According to LC-ωPBE-D3(BJ)/SMD//B3LYP-D4 with no outer waters, the aqueous conversion of [Zn(H2P2O7)(H2O)4] (octahedral, singlet, ligand bound by 2 phosphoryl O, protonated at phosphoryl O ×2) to [Zn(H2P2O7)(H2O)5] (octahedral, singlet, ligand bound by 1 phosphoryl O, protonated at phosphoryl O ×2) (balanced by liquid water; ligand, in any protonation state: pyrophosphate) (remark: not checked against measurements) has a change in standard Gibbs free energy at 25 °C of 12.7 kJ/mol.
At the r2SCAN-D4/SMD//B3LYP-D4 with no outer waters level, the aqueous conversion of [Co(CH3O3S)(H2O)5]⁺ (octahedral, quartet, ligand bound by 1 sulfuryl O) to [Co(CH3O3S)(H2O)4]⁺ (octahedral, quartet, ligand bound by 2 sulfuryl O) (balanced by liquid water; ligand, in any protonation state: methanesulfonate) (remark: not checked against measurements) shows a change in standard Gibbs free energy at 25 °C of 17.4 kJ/mol.
At the r2SCAN-D4/SMD//B3LYP-D4 with no outer waters level, the aqueous conversion of [NiCl3(H2O)3]⁻ (octahedral, triplet) to [NiCl3(H2O)2]⁻ (square pyramidal, triplet) (water gained or lost referenced to the liquid) (remark: not checked against measurements) shows a change in standard Gibbs free energy at 25 °C of 8.0 kJ/mol.
At the PBE0-D3(BJ)/SMD//B3LYP-D4 with no outer waters level, the aqueous conversion of [Fe(C2H8N2)(H2O)4]²⁺ (octahedral, quintet, ligand bound by 2 amine N) to [Fe(C2H8N2)(H2O)5]²⁺ (octahedral, quintet, ligand bound by 1 amine N) (balanced by liquid water; ligand, in any protonation state: ethylenediamine) (remark: not checked against measurements) shows a change in standard Gibbs free energy at 25 °C of 33.3 kJ/mol.
According to LC-ωPBE-D3(BJ)/SMD//B3LYP-D4 with no outer waters, the aqueous conversion of [Co(NH3)5(H2O)]²⁺ (octahedral, quartet) to [Co(NH3)5]²⁺ (trigonal bipyramidal, quartet) (water gained or lost referenced to the liquid) (remark: not checked against measurements) has a change in standard Gibbs free energy at 25 °C of 4.4 kJ/mol.
According to PBE0-D3(BJ)/SMD//B3LYP-D4 with no outer waters, the aqueous conversion of [PbF2(H2O)] (distorted trigonal pyramidal, singlet) to [PbF2] (bent, singlet) (water gained or lost referenced to the liquid) (remark: not checked against measurements) has a change in standard Gibbs free energy at 25 °C of 6.6 kJ/mol.
According to PBE0-D3(BJ)/SMD//B3LYP-D4 with no outer waters, the aqueous conversion of [ZrF2(OH)2(H2O)2] (distorted octahedral, singlet) to [ZrF2(OH)2(H2O)3] (pentagonal bipyramidal, singlet) (balanced by liquid water) (remark: not checked against measurements) has a change in standard Gibbs free energy at 25 °C of 29.4 kJ/mol.
According to PBE0-D3(BJ)/SMD//B3LYP-D4 with no outer waters, the aqueous conversion of [Fe(C7H3NO4)(H2O)3]⁺ (distorted octahedral, sextet, ligand bound by 2 carboxyl O and 1 ring N) to [Fe(C7H3NO4)(H2O)4]⁺ (pentagonal bipyramidal, sextet, ligand bound by 2 carboxyl O and 1 ring N) (balanced by liquid water; ligand, in any protonation state: dipicolinate) (remark: not checked against measurements) has a change in standard Gibbs free energy at 25 °C of 15.6 kJ/mol.
According to PBE0-D3(BJ)/SMD//B3LYP-D4 with no outer waters, the aqueous conversion of [Sn(NH3)3(H2O)2]²⁺ (roughly square pyramidal, singlet) to [Sn(NH3)3]²⁺ (trigonal pyramidal, singlet) (water gained or lost referenced to the liquid) (remark: not checked against measurements) has a change in standard Gibbs free energy at 25 °C of -7.3 kJ/mol.
At the PBE0-D3(BJ)/SMD//B3LYP-D4 with no outer waters level, the aqueous conversion of [Cu(SO4)(H2O)3]⁻ (roughly tetrahedral, singlet, ligand bound by 1 sulfuryl O) to [Cu(SO4)(H2O)2]⁻ (T-shaped, singlet, ligand bound by 1 sulfuryl O) (balanced by liquid water; ligand, in any protonation state: sulfate) (remark: not checked against measurements) shows a change in standard Gibbs free energy at 25 °C of -4.3 kJ/mol.
At the PBE0-D3(BJ)/SMD//B3LYP-D4 with no outer waters level, the aqueous conversion of [Ta(C5H7O2)(OH)4] (octahedral, singlet, ligand bound by 2 carbonyl O) to [Ta(C5H7O2)(OH)4(H2O)] (pentagonal bipyramidal, singlet, ligand bound by 2 carbonyl O) (balanced by liquid water; ligand, in any protonation state: acetylacetonate) (remark: not checked against measurements) shows a change in standard Gibbs free energy at 25 °C of 40.1 kJ/mol.
At the ωB97M-V/SMD//B3LYP-D4 with no outer waters level, the aqueous conversion of [Cu(C3H3O4)(H2O)4]⁺ (square pyramidal, doublet, ligand bound by 1 carboxyl O, protonated at carboxyl O) to [Cu(C3H3O4)(H2O)3]⁺ (square pyramidal, doublet, ligand bound by 2 carboxyl O, protonated at carboxyl O) (balanced by liquid water; ligand, in any protonation state: malonate) (remark: not checked against measurements) shows a change in standard Gibbs free energy at 25 °C of -2.3 kJ/mol.
At the ωB97M-V/SMD//B3LYP-D4 with no outer waters level, the aqueous conversion of [Ti(NH3)(OH)4] (trigonal bipyramidal, singlet) to [TiO(NH3)(OH)2] (tetrahedral, singlet) (water gained or lost referenced to the liquid) (remark: not checked against measurements) shows a change in standard Gibbs free energy at 25 °C of 14.8 kJ/mol.
According to PBE0-D3(BJ)/SMD//B3LYP-D4 with no outer waters, the aqueous conversion of [B(H3SiO4)(OH)3]⁻ (tetrahedral, singlet, ligand bound by 1 O, protonated at O ×3) to [BO(H3SiO4)(OH)]⁻ (trigonal planar, singlet, ligand bound by 1 O, protonated at O ×3) (balanced by liquid water; ligand, in any protonation state: silicate) (remark: not checked against measurements) has a change in standard Gibbs free energy at 25 °C of 8.5 kJ/mol.
At the ωB97M-V/SMD//B3LYP-D4 with no outer waters level, the aqueous conversion of [HfF4(H2O)2] (octahedral, singlet) to [HfF4(H2O)4] (dodecahedral, singlet) (water gained or lost referenced to the liquid) (remark: not checked against measurements) shows a change in standard Gibbs free energy at 25 °C of 26.5 kJ/mol.
At the PBE0-D3(BJ)/SMD//B3LYP-D4 with no outer waters level, the aqueous conversion of [Mn(HO2)(OH)(H2O)4] (octahedral, sextet, ligand bound by 1 O, protonated at O) to [Mn(HO2)(OH)(H2O)3] (trigonal bipyramidal, sextet, ligand bound by 1 O, protonated at O) (balanced by liquid water; ligand, in any protonation state: peroxide) (remark: not checked against measurements) shows a change in standard Gibbs free energy at 25 °C of -13.1 kJ/mol.
According to PBE0-D3(BJ)/SMD//B3LYP-D4 with no outer waters, the aqueous conversion of [Co(NH2OH)(OH)(H2O)4]⁺ (octahedral, quartet, ligand bound by 1 amine N, protonated at O on N) to [Co(NH2OH)(OH)(H2O)3]⁺ (trigonal bipyramidal, quartet, ligand bound by 1 amine N, protonated at O on N) (balanced by liquid water; ligand, in any protonation state: hydroxylamine) (remark: not checked against measurements) has a change in standard Gibbs free energy at 25 °C of 10.2 kJ/mol.
According to LC-ωPBE-D3(BJ)/SMD//B3LYP-D4 with no outer waters, the aqueous conversion of [Zn(HO2)3(H2O)2]⁻ (trigonal bipyramidal, singlet, ligand bound by 3 O, protonated at O ×3) to [Zn(HO2)(H2O2)2(OH)2]⁻ (trigonal bipyramidal, singlet, ligand bound by 1 O and 2 OH, protonated at O ×3 and coordinated O ×2) (balanced by liquid water; ligand, in any protonation state: peroxide) (remark: not checked against measurements) has a change in standard Gibbs free energy at 25 °C of -10.1 kJ/mol.
At the LC-ωPBE-D3(BJ)/SMD//B3LYP-D4 with no outer waters level, the aqueous conversion of [CoBr(H2O)5]⁺ (octahedral, quartet) to [CoBr(H2O)4]⁺ (trigonal bipyramidal, quartet) (balanced by liquid water) (remark: not checked against measurements) shows a change in standard Gibbs free energy at 25 °C of 6.0 kJ/mol.
At the PBE0-D3(BJ)/SMD//B3LYP-D4 with no outer waters level, the aqueous conversion of [Hf(H3SiO4)2(OH)2(H2O)2] (octahedral, singlet, ligand bound by 2 O, protonated at O ×6) to [Hf(H3SiO4)2(OH)2(H2O)3] (pentagonal bipyramidal, singlet, ligand bound by 2 O, protonated at O ×6) (balanced by liquid water; ligand, in any protonation state: silicate) (remark: not checked against measurements) shows a change in standard Gibbs free energy at 25 °C of 28.7 kJ/mol.
At the LC-ωPBE-D3(BJ)/SMD//B3LYP-D4 with no outer waters level, the aqueous conversion of C6H7O7⁻ (singlet, protonated at alcohol O and carboxyl O ×2) to C6H7O7⁻ (singlet, closed by a hydrogen bond from an acidic OH to another of its oxygens, protonated at alcohol O and carboxyl O ×2) (ligand, in any protonation state: citrate) (remark: not checked against measurements) shows a change in standard Gibbs free energy at 25 °C of -22.3 kJ/mol.
At the ωB97M-V/SMD//B3LYP-D4 with 12 explicit outer waters and a learned potential's vibrations level, the aqueous conversion of [Cd(C2H7NO)(H2O)4]²⁺ (octahedral, singlet, ligand bound by 1 alcohol OH and 1 amine N, protonated at coordinated alcohol O) to [Cd(C2H7NO)(H2O)5]²⁺ (octahedral, singlet, ligand bound by 1 amine N, protonated at alcohol O) (balanced by liquid water; ligand, in any protonation state: ethanolamine) (remark: not checked against measurements; unsure by about 10 kJ/mol) shows a change in standard Gibbs free energy at 25 °C of 13.0 kJ/mol.
At the PBE0-D3(BJ)/SMD//B3LYP-D4 with no outer waters level, the aqueous conversion of [Ni(C4H13N3)(H2O)3]²⁺ (octahedral, triplet, ligand bound by 3 amine N) to [Ni(C4H13N3)(H2O)2]²⁺ (square pyramidal, triplet, ligand bound by 3 amine N) (balanced by liquid water; ligand, in any protonation state: diethylenetriamine) (remark: not checked against measurements) shows a change in standard Gibbs free energy at 25 °C of 10.4 kJ/mol.
At the ωB97M-V/SMD//B3LYP-D4 with no outer waters level, the aqueous conversion of [Hf(NH2O)(OH)(H2O)5]²⁺ (distorted dodecahedral, singlet, ligand bound by 1 O on N and 1 amine N) to [Hf(NH2OH)(OH)2(H2O)4]²⁺ (pentagonal bipyramidal, singlet, ligand bound by 1 O on N, protonated at amine N) (balanced by liquid water; ligand, in any protonation state: hydroxylamine) (remark: not checked against measurements) shows a change in standard Gibbs free energy at 25 °C of -7.9 kJ/mol.
At the r2SCAN-D4/SMD//B3LYP-D4 with no outer waters level, the aqueous conversion of [Ga(C2H7NO)(C2H8NO)(OH)(H2O)2]³⁺ (octahedral, singlet, ligand bound by 2 alcohol OH and 1 amine N, protonated at amine N and coordinated alcohol O ×2) to [Ga(C2H8NO)2(OH)2(H2O)2]³⁺ (octahedral, singlet, ligand bound by 2 alcohol OH, protonated at amine N ×2 and coordinated alcohol O ×2) (balanced by liquid water; ligand, in any protonation state: ethanolamine) (remark: not checked against measurements) shows a change in standard Gibbs free energy at 25 °C of 18.9 kJ/mol.
According to ωB97M-V/SMD//B3LYP-D4 with no outer waters, the aqueous conversion of [MoO2(C2O4)2]²⁻ (distorted octahedral, singlet, ligand bound by 4 carboxyl O) to [MoO2(C2HO4)(C2O4)(OH)]²⁻ (octahedral, singlet, ligand bound by 3 carboxyl O, protonated at carboxyl O) (balanced by liquid water; ligand, in any protonation state: oxalate) (remark: not checked against measurements) has a change in standard Gibbs free energy at 25 °C of 24.9 kJ/mol.
According to ωB97M-V/SMD//B3LYP-D4 with 12 explicit outer waters and a learned potential's vibrations, the aqueous conversion of [Ag(C6H5N3)(H2O)3]⁺ (tetrahedral, singlet, ligand bound by 1 ring N, protonated at ring N) to [Ag(C6H5N3)(H2O)]⁺ (linear, singlet, ligand bound by 1 ring N, protonated at ring N) (balanced by liquid water; ligand, in any protonation state: benzotriazole) (remark: not checked against measurements; unsure by about 10 kJ/mol) has a change in standard Gibbs free energy at 25 °C of 12.0 kJ/mol.
At the LC-ωPBE-D3(BJ)/SMD//B3LYP-D4 with no outer waters level, the aqueous conversion of [Al(OH)3(H2O)2] (trigonal bipyramidal, singlet) to [Al(OH)3(H2O)] (tetrahedral, singlet) (water gained or lost referenced to the liquid) (remark: not checked against measurements) shows a change in standard Gibbs free energy at 25 °C of -7.1 kJ/mol.
At the ωB97M-V/SMD//B3LYP-D4 with no outer waters level, the aqueous conversion of [Ta(C4H3O6)(OH)3]⁻ (distorted octahedral, singlet, ligand bound by 1 alcohol O and 2 carboxyl O, protonated at alcohol O) to [Ta(C4H3O6)(OH)3(H2O)]⁻ (octahedral, singlet, ligand bound by 1 alcohol O and 1 carboxyl O, protonated at alcohol O) (balanced by liquid water; ligand, in any protonation state: L-tartrate) (remark: not checked against measurements) shows a change in standard Gibbs free energy at 25 °C of 21.2 kJ/mol.
At the r2SCAN-D4/SMD//B3LYP-D4 with no outer waters level, the aqueous conversion of [MoO2(C7H5O3)(OH)(H2O)] (distorted octahedral, singlet, ligand bound by 1 carboxyl O and 1 phenolic O, protonated at carboxyl O) to [MoO2(C7H5O3)(OH)] (trigonal bipyramidal, singlet, ligand bound by 1 carboxyl O and 1 phenolic O, protonated at carboxyl O) (balanced by liquid water; ligand, in any protonation state: salicylate) (remark: not checked against measurements) shows a change in standard Gibbs free energy at 25 °C of 7.4 kJ/mol.
According to PBE0-D3(BJ)/SMD//B3LYP-D4 with no outer waters, the aqueous conversion of [Cd(HPO4)(H2O)5] (distorted octahedral, singlet, ligand bound by 1 phosphoryl O, protonated at phosphoryl O) to [Cd(HPO4)(H2O)4] (trigonal bipyramidal, singlet, ligand bound by 1 phosphoryl O, protonated at phosphoryl O) (balanced by liquid water; ligand, in any protonation state: phosphate) (remark: not checked against measurements) has a change in standard Gibbs free energy at 25 °C of -9.4 kJ/mol.
According to ωB97M-V/SMD//B3LYP-D4 with 12 explicit outer waters and a learned potential's vibrations, the aqueous conversion of [Sr(C4H4O6)(H2O)6] (dodecahedral, singlet, ligand bound by 2 carboxyl O, protonated at alcohol O ×2) to [Sr(C4H4O6)(H2O)5] (square antiprismatic, singlet, ligand bound by 2 alcohol OH and 1 carboxyl O, protonated at coordinated alcohol O ×2) (balanced by liquid water; ligand, in any protonation state: L-tartrate) (remark: not checked against measurements; unsure by about 10 kJ/mol) has a change in standard Gibbs free energy at 25 °C of 3.0 kJ/mol.